DFT results

compound	symmetry	system	functional	remark	result
Ta2MoCN2	No. 40	-	AM05	-	density of states N(E) averaged over approximately EF ± 0.4 eV 0.218 states/eV per atom
GaFeN8	No. 2	-	TM	-	density of states N(E) averaged over approximately EF ± 0.4 eV 0.217 states/eV per atom
BaSi	No. 62	-	HSE06	-	density of states N(E) averaged over approximately EF ± 0.4 eV 0.271 states/eV per atom
Ni5AuSn6	No. 148	-	LDA	-	density of states N(E) averaged over approximately EF ± 0.4 eV 0.469 states/eV per atom
Nb3Ru	No. 223	-	LDA	doubtful	density of states N(E) averaged over approximately EF ± 0.4 eV 0.737 states/eV per atom
SrCuH4	I4/mcm	-	LDA	-	density of states N(E) averaged over approximately EF ± 0.4 eV 0.304 states/eV per atom
Ti2AlN	No. 160	-	r2SCAN+D3(BJ)	-	density of states N(E) averaged over approximately EF ± 0.4 eV 0.422 states/eV per atom
Y2FeNi	No. 123	-	r2SCAN	-	density of states N(E) averaged over approximately EF ± 0.4 eV 0.866 states/eV per atom; degree of spin polarisation around EF -28.69 %; Γ-point frequency of the computational cell's topmost phonon branch 192.2 1/cm; maximum atom-resolved spin moment 2.591 Bohr magnetons
Pt4S3Se5	P3m1	+3% biaxial strain in the (0001) plane	r2SCAN	-	density of states N(E) averaged over approximately EF ± 0.4 eV 0.232 states/eV per atom
Ti2WAl9	Fmmm	-	r2SCAN+D3(BJ)	-	density of states N(E) averaged over approximately EF ± 0.4 eV 0.271 states/eV per atom
Fe5Co	No. 189	-	HSE06	-	density of states N(E) averaged over approximately EF ± 0.4 eV 0.813 states/eV per atom; Γ-point frequency of the computational cell's topmost phonon branch 326.8 1/cm
Nb3SeTe8	No. 12	+1.12% shear strain between [100] and [010]	r2SCAN+D3(BJ)	-	density of states N(E) averaged over approximately EF ± 0.4 eV 0.636 states/eV per atom; E(ε) − E(0) 0.129 meV atom⁻¹; shear stress 0.136 GPa
GaAl2NAs2	No. 8	-	HSE06	-	density of states N(E) averaged over approximately EF ± 0.4 eV 0.056 states/eV per atom
V8SiGe3	No. 89	-	TM	-	density of states N(E) averaged over approximately EF ± 0.4 eV 0.958 states/eV per atom
Zr4CO3	No. 221	-	MS2	-	density of states N(E) averaged over approximately EF ± 0.4 eV 0.417 states/eV per atom
NiAl5	No. 140	-	r2SCAN	-	density of states N(E) averaged over approximately EF ± 0.4 eV 0.265 states/eV per atom